According to DFT (r2SCAN), orthorhombic Yb2Cu2Al (space group Immm, #71) has a principal component of the electric field gradient at the copper site of 5.46 ×10²¹ V/m², a copper electric field gradient (EFG) asymmetry parameter of 0.00, a Cu quadrupolar coupling constant C_Q (absolute value) of 29.1 MHz, a highest-frequency Cu NQR line of 14.5 MHz, a principal component of the electric field gradient at the aluminum site of 1.22 ×10²¹ V/m² and an aluminum electric field gradient (EFG) asymmetry parameter of 0.21. According to DFT (r2SCAN), tetragonal MgGaRhO4 (space group P4122, #91) has a principal component of the electric field gradient at the magnesium site of -0.027 ×10²¹ V/m², a magnesium electric field gradient (EFG) asymmetry parameter of 0.93, a Mg quadrupolar coupling constant C_Q (absolute value) of 0.131 MHz, a highest-frequency Mg NQR line of 0.035 MHz, a principal component of the electric field gradient at the gallium site of -1.68 ×10²¹ V/m² and a gallium electric field gradient (EFG) asymmetry parameter of 0.34. At the r2SCAN+rVV10 level, β-TeO2 (space group Pbca) shows a principal component of the electric field gradient at the tellurium site of -50.0 ×10²¹ V/m² and a tellurium electric field gradient (EFG) asymmetry parameter of 0.34. According to DFT (r2SCAN), hexagonal BaZn2Ga3 (space group P6/mmm, #191) has a principal component of the electric field gradient at the barium site of 5.65 ×10²¹ V/m², a barium electric field gradient (EFG) asymmetry parameter of 0.00, a Ba quadrupolar coupling constant C_Q (absolute value) of 32.2 MHz, a highest-frequency Ba NQR line of 16.1 MHz, a principal component of the electric field gradient at the zinc site of -3.71 ×10²¹ V/m² and a zinc electric field gradient (EFG) asymmetry parameter of 0.00. According to r2SCAN+rVV10, monoclinic Y6GeTe2Se3 (space group C2/m, #12) has a principal component of the electric field gradient at the germanium site of -0.77 ×10²¹ V/m², a germanium electric field gradient (EFG) asymmetry parameter of 0.03, a Ge quadrupolar coupling constant C_Q (absolute value) of 3.67 MHz, a highest-frequency Ge NQR line of 0.612 MHz, a principal component of the electric field gradient at the tellurium site of 1.95 ×10²¹ V/m² and a tellurium electric field gradient (EFG) asymmetry parameter of 0.11. According to DFT (r2SCAN), tetragonal Y2ScRh3 (space group P4/mmm, #123) has a principal component of the electric field gradient at the yttrium site of -2.55 ×10²¹ V/m², an yttrium electric field gradient (EFG) asymmetry parameter of 0.00, a principal component of the electric field gradient at the scandium site of 0.14 ×10²¹ V/m², a scandium electric field gradient (EFG) asymmetry parameter of 0.00, a Sc quadrupolar coupling constant C_Q (absolute value) of 0.745 MHz and a highest-frequency Sc NQR line of 0.160 MHz. At the DFT (r2SCAN) level, Ta4WMo5 (space group P4/mmm) shows a principal component of the electric field gradient at the tungsten site of -4.49 ×10²¹ V/m² and a tungsten electric field gradient (EFG) asymmetry parameter of 0.00. At the r2SCAN+U level, trigonal KMgNiAtO6 (space group P312, #149) shows a principal component of the electric field gradient at the potassium site of -1.63 ×10²¹ V/m², a potassium electric field gradient (EFG) asymmetry parameter of 0.00, a K quadrupolar coupling constant C_Q (absolute value) of 2.38 MHz, a highest-frequency K NQR line of 1.19 MHz, a principal component of the electric field gradient at the magnesium site of 1.10 ×10²¹ V/m² and a magnesium electric field gradient (EFG) asymmetry parameter of 0.00. According to DFT (r2SCAN), tetragonal Ca5In4Ga (space group P4/mmm, #123) has a principal component of the electric field gradient at the gallium site of 0.92 ×10²¹ V/m², a gallium electric field gradient (EFG) asymmetry parameter of 0.00, a Ga quadrupolar coupling constant C_Q (absolute value) of 3.81 MHz and a highest-frequency Ga NQR line of 1.91 MHz. According to DFT (r2SCAN), MnFe (space group Pmmn) has a principal component of the electric field gradient at the manganese site of -1.11 ×10²¹ V/m², a manganese electric field gradient (EFG) asymmetry parameter of 0.57, a Mn quadrupolar coupling constant C_Q (absolute value) of 8.83 MHz, a highest-frequency Mn NQR line of 2.51 MHz, a principal component of the electric field gradient at the iron site of 4.23 ×10²¹ V/m² and an iron electric field gradient (EFG) asymmetry parameter of 0.37. According to DFT (r2SCAN), triclinic La3PdAg (space group P-1, #2) has a principal component of the electric field gradient at the palladium site of 7.42 ×10²¹ V/m², a palladium electric field gradient (EFG) asymmetry parameter of 0.98, a Pd quadrupolar coupling constant C_Q (absolute value) of 118 MHz, a highest-frequency Pd NQR line of 31.4 MHz, a principal component of the electric field gradient at the silver site of 8.51 ×10²¹ V/m² and a silver electric field gradient (EFG) asymmetry parameter of 0.52. At the DFT (r2SCAN) level, Ba2Rh3O9 (space group I23) shows a principal component of the electric field gradient at the barium site of 23.9 ×10²¹ V/m², a barium electric field gradient (EFG) asymmetry parameter of 0.00, a Ba quadrupolar coupling constant C_Q (absolute value) of 137 MHz, a highest-frequency Ba NQR line of 68.3 MHz, a principal component of the electric field gradient at the rhodium site of 6.11 ×10²¹ V/m² and a rhodium electric field gradient (EFG) asymmetry parameter of 0.72. At the DFT (r2SCAN) level, monoclinic La2Pt6As (space group C2/m, #12) shows a principal component of the electric field gradient at the lanthanum site of -1.20 ×10²¹ V/m², a lanthanum electric field gradient (EFG) asymmetry parameter of 0.81, a La quadrupolar coupling constant C_Q (absolute value) of 5.97 MHz, a highest-frequency La NQR line of 1.19 MHz, a principal component of the electric field gradient at the arsenic site of 2.56 ×10²¹ V/m² and an arsenic electric field gradient (EFG) asymmetry parameter of 0.40. According to r2SCAN+rVV10, monoclinic Ba3CuPaS6 (space group Cc, #9) has a principal component of the electric field gradient at the copper site of 8.48 ×10²¹ V/m², a copper electric field gradient (EFG) asymmetry parameter of 0.14, a Cu quadrupolar coupling constant C_Q (absolute value) of 45.1 MHz, a highest-frequency Cu NQR line of 22.6 MHz, a principal component of the electric field gradient at the protactinium site of 14.9 ×10²¹ V/m² and a protactinium electric field gradient (EFG) asymmetry parameter of 0.74. According to DFT (r2SCAN), tetragonal HfPd9Zn2 (space group P4/mmm, #123) has a principal component of the electric field gradient at the hafnium site of -2.32 ×10²¹ V/m², a hafnium electric field gradient (EFG) asymmetry parameter of 0.00, a Hf quadrupolar coupling constant C_Q (absolute value) of 189 MHz, a highest-frequency Hf NQR line of 40.5 MHz, a principal component of the electric field gradient at the zinc site of 0.20 ×10²¹ V/m² and a zinc electric field gradient (EFG) asymmetry parameter of 0.00. According to DFT (r2SCAN), monoclinic Li2Pb3PaS6 (space group C2/m, #12) has a principal component of the electric field gradient at the lithium site of -0.031 ×10²¹ V/m², a lithium electric field gradient (EFG) asymmetry parameter of 0.30, a Li quadrupolar coupling constant C_Q (absolute value) of 0.030 MHz and a highest-frequency Li NQR line of 0.015 MHz. According to DFT (r2SCAN), GdAg2InO4 (space group P-3m1) has a principal component of the electric field gradient at the silver site of -20.2 ×10²¹ V/m², a silver electric field gradient (EFG) asymmetry parameter of 0.00, a principal component of the electric field gradient at the gadolinium site of 16.3 ×10²¹ V/m², a gadolinium electric field gradient (EFG) asymmetry parameter of 0.00, a Gd quadrupolar coupling constant C_Q (absolute value) of 501 MHz and a highest-frequency Gd NQR line of 250 MHz. According to r2SCAN+rVV10, monoclinic Ag2P2O5F2 (space group C2/c, #15) has a principal component of the electric field gradient at the silver site of 6.87 ×10²¹ V/m², a silver electric field gradient (EFG) asymmetry parameter of 0.47, a principal component of the electric field gradient at the phosphorus site of -8.07 ×10²¹ V/m², a phosphorus electric field gradient (EFG) asymmetry parameter of 0.50, a principal component of the electric field gradient at the fluorine site of 17.2 ×10²¹ V/m² and a fluorine electric field gradient (EFG) asymmetry parameter of 0.09. At the r2SCAN+rVV10 level, triclinic Na(H2SO4)3(HSO4) (space group P1, #1) shows a principal component of the electric field gradient at the sodium site of -0.34 ×10²¹ V/m², a sodium electric field gradient (EFG) asymmetry parameter of 0.34, a Na quadrupolar coupling constant C_Q (absolute value) of 0.859 MHz and a highest-frequency Na NQR line of 0.438 MHz. According to r2SCAN+rVV10, tetragonal NaScTe4 (space group P4/nbm, #125) has a principal component of the electric field gradient at the sodium site of 0.057 ×10²¹ V/m², a sodium electric field gradient (EFG) asymmetry parameter of 0.00, a Na quadrupolar coupling constant C_Q (absolute value) of 0.144 MHz, a highest-frequency Na NQR line of 0.072 MHz, a principal component of the electric field gradient at the scandium site of 1.33 ×10²¹ V/m² and a scandium electric field gradient (EFG) asymmetry parameter of 0.00. At the DFT (r2SCAN) level, monoclinic AuIn8Sn2 (space group C2/m, #12) shows a principal component of the electric field gradient at the tin site of -5.60 ×10²¹ V/m² and a tin electric field gradient (EFG) asymmetry parameter of 0.66. According to DFT (r2SCAN), tetragonal Rh2MnSb has a principal component of the electric field gradient at the rhodium site of 1.79 ×10²¹ V/m², a rhodium electric field gradient (EFG) asymmetry parameter of 0.00, a principal component of the electric field gradient at the manganese site of -2.21 ×10²¹ V/m², a manganese electric field gradient (EFG) asymmetry parameter of 0.00, a Mn quadrupolar coupling constant C_Q (absolute value) of 17.6 MHz and a highest-frequency Mn NQR line of 5.29 MHz. According to DFT (r2SCAN), tetragonal La2AgZn7 (space group P-4m2, #115) has a principal component of the electric field gradient at the lanthanum site of 6.61 ×10²¹ V/m², a lanthanum electric field gradient (EFG) asymmetry parameter of 0.48, a La quadrupolar coupling constant C_Q (absolute value) of 32.9 MHz, a highest-frequency La NQR line of 6.89 MHz, a principal component of the electric field gradient at the silver site of 5.21 ×10²¹ V/m² and a silver electric field gradient (EFG) asymmetry parameter of 0.00. According to DFT (r2SCAN), rhombohedral La2Ni16In (space group R3m, #160) has a principal component of the electric field gradient at the indium site of 3.75 ×10²¹ V/m², an indium electric field gradient (EFG) asymmetry parameter of 0.00, an In quadrupolar coupling constant C_Q (absolute value) of 70.1 MHz and a highest-frequency In NQR line of 11.7 MHz.